According to DFT-r2SCAN, Pd3Zr on amorphous ZrO2 (remark: a learned potential made the glass; this method failed a lab check: effective work function on HfO₂) has an effective work function (EWF) of 4.194 eV. At the DFT-r2SCAN level, a crystalline Nb3W electrode on a-HfO2, with 2 O/nm² at the interface (remark: a learned potential made the glass; this method failed its lab check) shows an effective work function (EWF) of 3.841 eV. According to DFT-r2SCAN, largely disordered Mg3Ta on amorphous HfO2 with 2 O/nm² between them (remark: a learned potential made the glass; this method failed its lab check) has an effective work function (EWF) of 3.429 eV. According to DFT-r2SCAN, a crystalline AlRu electrode on a-Al2O3, with 4.5 O/nm² at the interface (remark: a learned potential made the glass; this method failed its lab check) has an effective work function (EWF) of 4.502 eV. At the DFT-r2SCAN level, a Ni3Be electrode on a-Al2O3 (remark: a learned potential made the glass; this method failed a lab check: effective work function on HfO₂) shows an effective work function (EWF) of 4.479 eV. At the DFT-r2SCAN level, a HfSb electrode on a-HfO2 (remark: a learned potential made the glass; this method failed a lab check: effective work function on HfO₂) shows an effective work function (EWF) of 3.710 eV. At the DFT-r2SCAN level, a Fe3Hf electrode on a-Al2O3 (remark: a learned potential made the glass; this method failed a lab check: effective work function on HfO₂) shows an effective work function (EWF) of 3.911 eV. According to DFT-r2SCAN, crystalline MoTiN2 on amorphous HfO2 with 2 O/nm² between them (remark: a learned potential made the glass; this method failed its lab check) has an effective work function (EWF) of 4.617 eV. According to DFT-r2SCAN, crystalline IrPt on amorphous Al2O3 (remark: a learned potential made the glass; this method failed its lab check) has an effective work function (EWF) of 5.548 eV. At the DFT-r2SCAN level, Zr3V on amorphous HfO2 (remark: a learned potential made the glass; this method failed a lab check: effective work function on HfO₂) shows an effective work function (EWF) of 3.438 eV. According to DFT-r2SCAN, a largely disordered Cd3Ni electrode on a-HfO2, with 7 O/nm² at the interface (remark: a learned potential made the glass; this method failed its lab check) has an effective work function (EWF) of 5.063 eV. At the DFT-r2SCAN level, Cr3Ir on amorphous SiO2 (remark: a learned potential made the glass) shows an effective work function (EWF) of 4.242 eV, a separated-electrode WF of 4.372 eV and a work of separation with slabs frozen at the interface geometry of 1.367 J m-2.